r²SCAN with independent particles and G0W0's gap gives Tl₃F₅ (Pnma, No. 62) (gap: G0W0, wavelength: 589, thickness: 500) a variation of the optical absorption onset with polarisation of 0.35 eV, an α at λ = 589 nm of 0.00 per μm, a theoretical maximum solar cell efficiency for a film 500 nm thick of 0.0 %, an independent-particle electronic dielectric constant of 3.19 and a V_d of 36.3.

r²SCAN+U with independent particles and r²SCAN+U's gap predicts that vanadium sesquioxide (V₂O₃) (Ibca, No. 73) has a variation of the optical absorption onset with polarisation of 0.12 eV, an independent-particle electronic dielectric constant of 6.09 and an α at λ = 589 nm of 5.77 per μm.